* hcp Dy (#194): revPBE+D3 (remark: 4f moments left out) Dy spin magnetic moment m_s 0.00 μB; vs expt.: ordered moment 9.5 μB (hexagonal, for Dy, neutron diffraction)